r²SCAN+U+rVV10 run on KCr2F5 (P4/mmm) finished: magnetic moment = 0.00 μB per atom
r²SCAN run on BaMg2Cd6 (R-3m) finished: magnetic moment = 0.00 μB per atom
r²SCAN run on TiMo3BeB (Aem2) finished: magnetic moment = 0.00 μB per atom
r²SCAN+rVV10 run on HgPtSe3 (R-3) finished: magnetic moment = 0.00 μB per atom
r²SCAN+rVV10 run on BaPb2Cl6 (P31c) finished: magnetic moment = 0.00 μB per atom
GGA-PBE run on MgCoGa2 (P21/c) finished: magnetic moment = 0.00 μB per atom
r²SCAN+rVV10 run on H2TeO4 (P21/c) finished: magnetic moment = 0.00 μB per atom
r²SCAN run on Sr2NbMoO6 (P4/mcc) finished: magnetic moment = 0.00 μB per atom